Computed values

Task: estimate the PET-OMat-S+D3(BJ) (machine-learned potential) result for SrCaAsI (space group Pmm2) (+1% biaxial strain in the (001) plane).
Answer: E(ε) − E(0) 0.422 meV/atom and mean in-plane stress (negative in compression) 0.152 GPa

Task: estimate the GGA-PBEsol result for Ba2MnFeO6 (space group P4/mmm) (+3% biaxial strain in the (001) plane) (remark: doubtful).
Answer: E(ε) − E(0) 17.66 meV/atom

Q: What does GGA-PBE give for ordered W0.5Mo0.5O3 (space group P2_1/m, no. 11) (uniaxial strain ε = -1.5% along [001])?
A: The E(ε) − E(0) is 1.560 meV/atom and the axial stress under uniaxial loading (tensile positive) is -2.055 GPa.

Q: What does GGA-PBE give for Ta2N (space group P-31m) (-1.2% uniaxial strain along [0001]) (remark: doubtful)?
A: The E(ε) − E(0) is 1.852 meV/atom.

Q: What does PET-MAD-S 1.6 (machine-learned potential) give for BaSrHfSnO6 (space group P4_2/mmc, no. 131) (under biaxial strain of -1.5% in the (001) plane)?
A: The E(ε) − E(0) is 7.779 meV/atom and the mean in-plane stress (negative in compression) is -6.058 GPa.

Q: What does DFT-LDA give for BaCaHfTiO6 (space group I-4) (-4.5% biaxial strain in the (001) plane, other dimensions held)?
A: The E(ε) − E(0) is 72.04 meV/atom and the mean in-plane stress (negative in compression) is -22.46 GPa.

Task: estimate the GGA-PBE result for CuAg7O4 (space group R-3m) (-2% biaxial strain in the (10-10) plane).
Answer: E(ε) − E(0) 0.687 meV/atom and mean in-plane stress (negative in compression) -0.283 GPa

Task: estimate the GGA-PBEsol result for ZnTe (+3% equibiaxial strain in (001), other strain components zero) (remark: doubtful).
Answer: E(ε) − E(0) 13.52 meV/atom

Task: estimate the GGA-PBE result for Cd5ZnSSe5 (space group Pm, no. 6) (uniaxial strain ε = +2.4% along [010]).
Answer: E(ε) − E(0) 2.018 meV/atom and axial stress under uniaxial loading (tensile positive) 1.038 GPa

Q: What does MACE-MPA-0 (machine-learned potential) give for HfNb2TiC4 (space group C2/m) (-1.5% biaxial strain in the (100) plane)?
A: The E(ε) − E(0) is 9.184 meV/atom and the mean in-plane stress (negative in compression) is -8.800 GPa.

Task: estimate the SevenNet-0 (machine-learned potential) result for Mn2CoNi (space group P2/m, no. 10) (under biaxial strain of +1.2% in the (001) plane).
Answer: E(ε) − E(0) 2.567 meV/atom and mean in-plane stress (negative in compression) 3.069 GPa

Q: What does PET-OMat-S (machine-learned potential) give for high quartz (SiO2) (+1% equibiaxial strain in (0001), other strain components zero)?
A: The E(ε) − E(0) is 2.419 meV/atom and the mean in-plane stress (negative in compression) is 2.730 GPa.

Task: estimate the SevenNet-0 (machine-learned potential) result for TaNb5N6 (space group Imm2) (-3% uniaxial strain along [001]).
Answer: E(ε) − E(0) 11.58 meV/atom and axial stress under uniaxial loading (tensile positive) -11.09 GPa

Q: What does PET-MAD-S 1.6 (machine-learned potential) give for ordered In0.25Ga0.25Al0.5As0.25P0.5Sb0.25 (space group Pm, no. 6) (+1.5% shear deformation between [001] and [010])?
A: The E(ε) − E(0) is 0.409 meV/atom and the shear stress τ is 0.376 GPa.

Q: What does AM05 give for bct Sn (space group I4/mmm) (-2.4% uniaxial strain along [100]) (remark: doubtful)?
A: The E(ε) − E(0) is 1.666 meV/atom.

Task: estimate the rigid-ion Morse (force field) result for K2NiF4-type Ca2SiO4 (space group I4/mmm, no. 139) (under biaxial strain of +1% in the (110) plane).
Answer: E(ε) − E(0) 2.700 meV/atom and mean in-plane stress (negative in compression) 3.853 GPa

Task: estimate the PBEsol+D3(BJ) result for InGaN2 (space group P3m1) (-1% uniaxial strain along [11-20]).
Answer: E(ε) − E(0) 0.917 meV/atom and axial stress under uniaxial loading (tensile positive) -1.984 GPa

Task: estimate the rev-vdW-DF2 result for ordered GeS0.5Se0.5 (space group Pmn2_1, no. 31) (under biaxial strain of +0.8% in the (010) plane).
Answer: E(ε) − E(0) 0.716 meV/atom and mean in-plane stress (negative in compression) 0.750 GPa

Q: What does Stillinger-Weber (force field) give for ordered ZnSe0.5Te0.5 (space group Pm, no. 6) (under biaxial strain of -2.25% in the (001) plane)?
A: The E(ε) − E(0) is 11.98 meV/atom and the mean in-plane stress (negative in compression) is -3.447 GPa.

Q: What does r²SCAN give for cubic AlLaO3 (uniaxial strain ε = +1% along [110])?
A: The E(ε) − E(0) is 1.211 meV/atom and the axial stress under uniaxial loading (tensile positive) is 3.550 GPa.

Task: estimate the PET-OMAD-S+D3(BJ) (machine-learned potential) result for ordered In0.25Ga0.25Al0.5N (space group Cm, no. 8) (under biaxial strain of +0.8% in the (001) plane).
Answer: E(ε) − E(0) 1.445 meV/atom and mean in-plane stress (negative in compression) 2.468 GPa

Q: What does PET-MAD-S 1.6 (machine-learned potential) give for Al2NP (space group P3m1, no. 156) (under biaxial strain of -1% in the (0001) plane)?
A: The E(ε) − E(0) is 2.195 meV/atom and the mean in-plane stress (negative in compression) is -2.402 GPa.

Task: estimate the SevenNet-0 (machine-learned potential) result for γ-Nb4N3 (under biaxial strain of +2% in the (001) plane).
Answer: E(ε) − E(0) 12.31 meV/atom and mean in-plane stress (negative in compression) 7.977 GPa

Task: estimate the PET-MAD-S 1.6 (machine-learned potential) result for IrO2 (space group P4_2/mnm, no. 136) (under biaxial strain of +1% in the (110) plane).
Answer: E(ε) − E(0) 4.930 meV/atom and mean in-plane stress (negative in compression) 6.757 GPa